DFT results

Q: What does hybrid DFT (HSE06) give for BaCuThPS2 in Cmcm?
A: The mean atomic volume is 24.8 Å3/atom.

Task: estimate the r²SCAN+rVV10 result for K3NaW2Tc2O12 in P63/mmc.
Answer: formation energy -2.16 eV per atom

Q: What does DFT (r2SCAN) give for Ba2Ti2Nb3O9 in P4/mmm?
A: The mean atomic volume is 12.9 Å3/atom.

Q: What does r²SCAN+U with independent particles and HSE06's gap, where absorption reaches 1 per μm give for NaMnF3 in Fddd (gap: HSE06, wavelength: 589, thickness: 500) (remark: by direct transitions alone, 1.29 eV above the indirect gap)?
A: The E(α = 1 μm⁻¹) is 5.88 eV.

Q: What does DFT (r2SCAN) give for SrLu4O7 in Cm?
A: The crystallographic density Dx is 9.22 g/cm^3, the energy relative to competing phases is 79 meV per atom and the E_coh per atom is 6.90 eV per atom.

Q: What does r²SCAN+rVV10 give for CaAuSb in P63mc?
A: The shear modulus G is 31 GPa and the Young's modulus E is 78 GPa.

Task: estimate the DFT (r2SCAN) result for HgMo6Se2S6 in R-3.
Answer: crystallographic density Dx 6.46 g/cm^3, energy relative to competing phases 63 meV per atom, E_coh per atom 4.48 eV per atom and electronic DOS g(EF) 0.59 per eV per atom

Q: What does DFT (r2SCAN) give for LiNbF6 in C2221?
A: The total magnetic moment per atom is 0.00 μ_B/atom.